Calculated properties

At the LDA (VWN) level, Pb4Te2BrCl3 [Cm] (remark: doubtful: it includes the strain energy of another functional's geometry) shows a mixing energy relative to Pb2TeBr2 and Pb2TeCl2 in the R-3m structure of 1.185 meV per atom.